Formula	Symmetry	System	Theory	Remark	Surface energy σ [J/m2]	experiment
delafossite AgInO2(11-20)	-	4.9 Å thick film	DFT-PBEsol	-	0.99	-
δ-TiN(001)	-	12.8 Å thick film	AM05	doubtful: it includes the strain energy of another functional's geometry	1.51	-
ZnBi2O6(001)	P4_2/mnm, tetragonal	19.9 Å thick film	DFT-PBE	-	1.41	-
TiNbC(11-20)	P3m1, trigonal	7.6 Å thick film	DFT-PBE	doubtful: it includes the strain energy of another functional's geometry	2.72	-
rock-salt ScN(110)	Fm-3m, cubic	9.5 Å thick film	PBE+rVV10L	doubtful: it includes the strain energy of another functional's geometry	2.94	-
beta-MgPd3	Pm-3m	(111) surface, 4.5 Å film	DFT (LDA)	doubtful: it includes the strain energy of another functional's geometry	1.67	-
AuGa	Pnma	(001) surface, 16.1 Å film	MACE-MPA-0 (machine-learned potential)	-	0.61	-
Fe2CoNi	Cm	(010) surface, 6.3 Å film	SevenNet-0 (machine-learned potential)	-	2.37	-
WMoN2(100)	Imm2, orthorhombic	4.3 Å thick film	optB88-vdW	doubtful: it includes the strain energy of another functional's geometry	2.32	-
TiAl2(010)	Cmmm, orthorhombic	17.9 Å thick film	EAM (force field)	-	1.09	-
RuCoSi4	C2/m	(110) surface, 10.7 Å film	DFT (r2SCAN)	doubtful: it includes the strain energy of another functional's geometry	1.92	-
Nb2WMo2(110)	C2/m, monoclinic	8.5 Å thick film	revPBE	doubtful: it includes the strain energy of another functional's geometry	2.67	-
TiTaGe2(010)	Amm2, orthorhombic	9.0 Å thick film	PET-OMat-S (machine-learned potential)	doubtful	1.40	-
BeZn2S3(11-20)	P3m1, trigonal	5.5 Å thick film	LAK	doubtful: it includes the strain energy of another functional's geometry	0.56	-
Zr2NbCN2(010)	Imm2, orthorhombic	4.5 Å thick film	DFT-PBEsol	-	1.65	-
Ru3Ga(0001)	P6_3/mmc, hexagonal	10.8 Å thick film	DFT-PBE	doubtful: it includes the strain energy of another functional's geometry	1.55	-
beta-SbO2(100)	-	8.7 Å thick film	DFT-PBEsol	-	1.42	-
AuLiGa	F-43m	(110) surface, 14.9 Å film	DFT (r2SCAN)	-	0.68	-
MgPbSSe(11-20)	R3m, rhombohedral	6.1 Å thick film	DFT (LDA)	doubtful: it includes the strain energy of another functional's geometry	0.78	-
NiAs-type CrSb	P63/mmc	(10-10) surface, 13.9 Å film	DFT-PBE	-	0.91	-
Cd2HgSeTe2(11-20)	P3m1, trigonal	4.5 Å thick film	DFT (LDA)	doubtful: it includes the strain energy of another functional's geometry	0.28	-
MnFe2Co(11-20)	P3m1, trigonal	6.1 Å thick film	PET-OMat-S (machine-learned potential)	-	2.74	-
NiFe	P4/mmm	(110) surface, 5.1 Å film	EAM (force field)	-	1.68	-
Y2AlSi2(100)	Immm, orthorhombic	8.1 Å thick film	PET-MAD-S 1.6 (machine-learned potential)	-	1.44	-
β-Si3N4(0001)	-	5.8 Å thick film	DFT (r2SCAN)	-	2.91	Si3N4 (phase not stated): mean surface energy 1.8 J/m² (powder, clean, not oxidised)
rutile-type ZrO2(001)	P4_2/mnm, tetragonal	6.5 Å thick film	LAK	doubtful: it includes the strain energy of another functional's geometry	1.62	ZrO2 (amorphous): mean surface energy 0.7 J/m² (surface enthalpy, derived from experimental data)
clinopyroxene MgGeO3	C2/c	(001) surface, 10.2 Å film	MACE-MPA-0 (machine-learned potential)	-	1.04	-
Ni2Cu5	C2/m	(100) surface, 12.3 Å film	MACE-MPA-0 (machine-learned potential)	-	1.69	-
monoclinic AlGaO3	C2/m	(100) surface, 20.9 Å film	DFT-PBE	-	0.62	-
CoAl4(001)	I4/m, tetragonal	3.8 Å thick film	DFT (LDA)	doubtful: it includes the strain energy of another functional's geometry	1.17	-
GaAlN2(11-20)	P3m1, trigonal	7.9 Å thick film	r2SCAN+rVV10	doubtful: it includes the strain energy of another functional's geometry	2.38	-
InAlN2	R3m	(11-20) surface, 8.3 Å film	DFT (r2SCAN)	-	1.60	-